Calculated properties

| Compound | System | Functional | Remark | Core-level Zr 3d5/2 binding-energy shift (relative to the substrate's own line) [eV] |
|---|---|---|---|---|
| hydroxylated m-ZrO2(-111) slab with 4.5 bridge-bonded OH per nm² of surface | surface Zr atom (bonded to 6 O, and to N of the adsorbate; 1.5 Å below the adsorbate-free surface's top heavy atom; one of 2 alike) beside intact adsorbed HfCp(NMe2)3, areal coverage of 0.75 per square nanometer | PBEsol ΔSCF on r²SCAN+rVV10 geometries | its lab check passed, but had no case like this; partly dissociated, with a bond stretched by over 18%; at best metastable, as a reacted form is lower; a bond of the surface opens; less sure, as electrons probably drifted into a level that the hole pulls down; less sure for a transition metal in a compound | -0.04 |